Simulation summary

| Compound | Space group | Functional | Remark | Formation energy [eV per atom] |
|---|---|---|---|---|
| Cs3Ag3P2 | R-3m | DFT-r2SCAN | - | -0.42 |
| Ta2Cr3Mn | R-3m | RPA@r2SCAN | - | -0.15 |
| KNaSr2Br6 | R3 | r2SCAN+D3(BJ) | doubtful: it includes the strain energy of another functional's geometry | -2.36 |
| Mg2CdTe3 | Cc | DFT (LDA) | - | -0.63 |
| ordered CuGaS0.5Se1.5 | C2 | DFT-PBEsol | - | -0.49 |
| BaSr2Mg | P4mm | PET-OMAD-S (machine-learned potential) | - | -0.02 |
| BaAg2Ga3 | P6/mmm | PET-OMat-S (machine-learned potential) | - | -0.26 |
| KNa2AsO4 | I-42m | DFT (LDA) | - | -1.92 |
| ordered GeS0.75Se0.75Te0.5 | P3m1 | DFT (LDA) | doubtful: it includes the strain energy of another functional's geometry | -0.10 |
| Zn2OS | I-42d | DFT-r2SCAN | - | -1.25 |
| ordered NaSn0.5Ge0.5Br3 | R3 | MACE-MPA-0+D3(BJ) (machine-learned potential) | - | -1.29 |
| BeZnSnPbAs4 | I-4 | DFT (LDA) | doubtful: it includes the strain energy of another functional's geometry | -0.07 |
| Ga5PBi2Sb2 | R3m | DFT-r2SCAN | - | -0.13 |
| PtAg2Cu4 | I4/mmm | vdW-DF-cx | - | 0.19 |
| K2Lu4TaNbO12 | Cm | BEEF-vdW | - | -3.08 |
| Ca2CdNSb | P4/mmm | PET-MAD-S 1.6 (machine-learned potential) | - | -0.90 |
| AgIn2 | P4/mmm | SevenNet-l3i5 (machine-learned potential) | - | -0.01 |
| ordered TaW0.5Mo1.5 | P4/mmm | DFT-HSE06 | doubtful: it includes the strain energy of another functional's geometry | -0.18 |
| Mg3Cd3Se5Te | P3m1 | LAK | doubtful: it includes the strain energy of another functional's geometry | -1.06 |
| Ir2PtAl4 | R-3m | PET-OMAD-S (machine-learned potential) | - | -0.87 |
| TaP (tantalum phosphide) | P-62m | DFT-r2SCAN | - | -0.42 |
| BaNi4O8 | R-3m | DFT (LDA) | - | -1.55 |
| ordered Mg0.5Cd0.25Zn0.25Se0.25S0.75 | Pm | AM05 | - | -0.95 |
| BaRuCuGe2 | I-4m2 | DFT-PBEsol | - | -0.35 |
| ordered Ba0.5Ca0.5Se | P63/mmc | DFT-PBEsol | - | -2.01 |
| In2Se5 | I4/m | DFT-PBEsol | - | -0.33 |
| TaTi2Si3C6 | P3m1 | MS2 | - | -0.03 |
| ZnGaAlSe3Te | P1 | SCAN | doubtful: it includes the strain energy of another functional's geometry | -0.72 |
| ordered Al0.5Ga0.5Se | Cm | r2SCAN+D3(BJ) | - | -0.75 |
| Mg4Bi | P-3m1 | DFT-HSE06 | - | 0.00 |
| MgCdHgSe3 | Cm | DFT-PBEsol | - | -0.66 |
| Li5PS | P4/mmm | r2SCAN+D3(BJ)-ATM | - | -1.10 |